[PBE0] Y5AlSi6O21 in P1: formation energy = -3.26 eV per atom
[r2SCAN+U] Cu2ScO4 in C2/c: shear modulus = 79 GPa, Young's modulus = 207 GPa
[HSE06 hybrid DFT] Mg13Ti3O14 in Pm-3m: calculated band gap = 1.58 eV
[HSE06 hybrid DFT] lanthanum lutetium oxide in Pnma (remark: without LO-TO splitting): highest zone-center phonon = 632 cm⁻¹
[r2SCAN meta-GGA] BaAl2O(BO3)2 in P21/m: volume = 12.9 Å³ per atom
[r2SCAN+rVV10] (101) SrY2Ga2O7 surface in I4/mmm: surface energy = 1.41 J/m²
[r2SCAN meta-GGA] TiVRe10N6 in P3m1, species: N2, start: crystal (remark: the crystal is unstable): energy to give off N2 = -1.10 eV per molecule
[r2SCAN+rVV10] CsAl2SbTe2 in P-4m2: density = 4.60 g/cm³, energy above competing phases = 41 meV/atom, cohesive energy = 3.38 eV/atom
[r2SCAN+rVV10] (21-30) 2H-silicon carbide surface: surface energy = 3.07 J/m²; vs experiment: SiC (phase not stated): mean surface energy 2.8 J/m² (ceramic)
[r2SCAN meta-GGA] TaW2Si6 in C222, slab: large (remark: −0.53 eV on another face): adsorption energy of H by r2SCAN = -0.29 eV
[derived from a search for surface states (r2SCAN)] BaGa4O7 in P312: share of the crystal's semilocal gap that the face keeps = 90 %
[r2SCAN+rVV10] (010) SnP2N4 surface in Cmm2: surface energy = 1.64 J/m²
[r2SCAN+rVV10] KGd3O2NI3 in C2/m: largest atomic moment = 6.83 μB, magnetisation = 0.00 T, lead of parallel spins over the best other order = -7 meV per magnetic atom
[QSGW] Sr3SnSeS3 in R3m: calculated band gap = 2.57 eV
[r2SCAN+rVV10] PdPtRu2Te8 in P-1, (010) surface: surface energy = 0.66 J/m²
[r2SCAN meta-GGA] (101) HfAl2Si surface in I4/mmm: surface energy = 1.47 J/m²
[r2SCAN meta-GGA] Pt17Ge9 in Amm2: density = 15.93 g/cm³, energy above competing phases = 68 meV/atom, cohesive energy = 5.42 eV/atom, states at Fermi level = 0.19 per eV per atom
[an optimally tuned hybrid (PBE-based, with a spin-orbit correction)] LiCuTe in F-43m: calculated excess of the least direct gap over the band gap, by the optimally tuned hybrid = 0.00 eV
[r2SCAN meta-GGA] (100) ordered TiGa0.5Al0.5 surface in P4/mmm: surface energy = 1.70 J/m²
[HSE06 hybrid DFT] Li2CuI3 in Cmc2_1: calculated band gap = 4.19 eV
[RPBE] Pb2Sc5Zr2N6 in P6_3/mmc, compare: mixture: volume in RPBE = 15.07 Å³ per atom, formation energy in RPBE = -1.343 eV per atom
[r2SCAN meta-GGA] Zr3Cu2P4 in R-3m: bulk modulus = 139 GPa
[r2SCAN+rVV10] Cd4Se3S in Pmn21, (230) surface: surface energy = 0.46 J/m²
[r2SCAN meta-GGA] KNb2O4 in Pmmn: formation energy = -2.59 eV per atom